r²SCAN+rVV10 gives Bi2CdO4 (space group C2/m) a net magnetic moment of 0.00 μB per atom. r²SCAN, with faces that a learned potential relaxed and DFT didn't predicts that tetragonal indium tantalate (space group P4/m) has a formation energy of a 5 nm particle, from slabs that a learned potential relaxed and DFT didn't of -2.382 eV per atom. r²SCAN gives a (210)-oriented surface of CsCl-type HfRh a surface energy of 1.90 J/m². r²SCAN+rVV10 gives the (001) surface of LiGaSe2 (space group P2/m) a surface energy of 0.11 J/m². r²SCAN predicts that monoclinic CrFe2Pt4 (space group C2/m) has a volume of 14.3 Å³ per atom. r²SCAN gives the (0001) surface of β-HfNBr (space group R-3m) an ionization potential of 6.52 eV. GGA-PBEsol gives LiLaPd6B (space group F-43m) a volume of 15.3 Å³ per atom. r²SCAN predicts that a (10-13)-oriented surface of hexagonal LaCuSi (space group P6_3/mmc) has a work function of 3.01 eV. r²SCAN+rVV10 predicts that tetragonal InTaF8 (space group P4/m) has a formation energy of -3.03 eV per atom. a learned potential, on slabs that it relaxed and DFT didn't gives cubic Dy5Ga3O12 (space group Ia-3d) a mean surface energy of the equilibrium shape, from slabs that a learned potential relaxed and DFT didn't of 1.52 J/m², a share of the equilibrium shape on its main form of face, from slabs that a learned potential relaxed and DFT didn't of 85 %, a flatness of the equilibrium shape, from slabs that a learned potential relaxed and DFT didn't of 1, an elongation of the equilibrium shape, from slabs that a learned potential relaxed and DFT didn't of 1 and a sphericity of the equilibrium shape, from slabs that a learned potential relaxed and DFT didn't of 0.96. r²SCAN gives a (0001)-oriented surface of trigonal Nb2Ag2Hg7Pb5S4 (space group P3m1) a surface energy of 0.05 J/m². r²SCAN gives WNi6Sn (space group P-3m1) a density of 11.28 g/cm³, an energy above competing phases of 61 meV/atom, a cohesive energy of 4.94 eV/atom and a states at Fermi level of 0.54 per eV per atom.